Simulation summary

compound; space group; case; functional; remark; WF [eV]
Sc2SbSe; Pnma, No. 62; (100) surface plane, 6.8 Å thick layer; GGA-PBEsol; -; 4.12
YAl; -; (001) surface slab, slab thickness of about 11 Å; HISS; -; 3.48
ScZr2N3; P-3m1, No. 164; (10-10) surface plane, 8.3 Å thick layer; r2SCAN+SOC; -; 3.99
LaY5Bi6; C2/m; (010) surface, 20.0 Å film; optB88-vdW; -; 4.06
YScCu; -; (110) surface slab, roughly 12 angstroms thick, using the ordered phase's crystallographic axes, outermost copper atoms replaced by zinc; HSE; -; 3.32
ScTiSnN; P6_3mc, No. 186; (10-10) surface plane, 13.7 Å thick layer; HSE; -; 3.49
Ta4NbIr5; P4/mmm, No. 123; (101) surface plane, 11.3 Å thick layer; r2SCAN+SOC; -; 4.35
Ba2YS3; -; (10-10) surface slab, roughly 14 angstroms thick, using the ordered phase's crystallographic axes, outermost barium atoms replaced by calcium; GGA-PBEsol; -; 3.29
PtSnV2Se8; C2/m, No. 12; 2D slab, 1-layer; DFT-LDA; -; 5.60
CaRhGeSi2; I4mm, No. 107; (100) surface plane, 4.2 Å thick layer; HSE; -; 4.34
Fe3Ir; -; (100) film, about 8 Å thick ({0001} on the underlying hexagonal axes), with Ru for the outermost Fe; r²SCAN; doubtful; 5.06
Sc3CoCu2; Cmmm; (010) surface, 20.2 Å film; GGA-PBEsol; -; 3.58
Zr6Al2P; P-62m, No. 189; (10-10) surface plane, 13.0 Å thick layer; HSE; -; 3.67
Ti2RuAl3; P6_3/mmc, No. 194; (10-10) surface plane, 4.4 Å thick layer; vdW-DF3-opt2; -; 4.00
Sc5Ag4In; P4/mmm, No. 123; (110) surface plane, 4.8 Å thick layer; HSEsol; -; 3.75
Zr5TiZn4; P4/mmm; (110) surface, 6.9 Å film; GGA-PBEsol; -; 4.07
Pd5Ni; R32, No. 155; (10-10) surface plane, 8.1 Å thick layer; r²SCAN; -; 4.62
Zr2PtSi2Ge; -; (100) surface slab, roughly 8 angstroms thick, using the ordered phase's crystallographic axes, outermost germanium atoms replaced by tin; HSE12; doubtful: this k-mesh is coarse for a metal; 4.18
Pt4Pd3; Immm, No. 71; (010) surface plane, 9.8 Å thick layer; HISS; -; 5.64
PdNi5; P-62m, No. 189; (10-10) surface plane, 15.1 Å thick layer; r²SCAN; -; 4.31
HfTaNb2S8; -; Te_S center (next to 2 Nb and 1 Ta) in a sheet, substitution level 1/24; GGA-PBEsol; doubtful; 5.40
ZrPd2Al5; -; (100) film, about 10 Å thick (on the ordered crystal's own axes), with Ga for the outermost Al; r²SCAN; -; 4.53
Au3In; -; (001) surface slab, approx. thickness 10 Å, Sn instead of the outermost In; LDA+SOC; -; 4.95
Ti2Nb2CN3; P4mm, No. 99; (110) surface plane, 6.5 Å thick layer; HSE; -; 2.85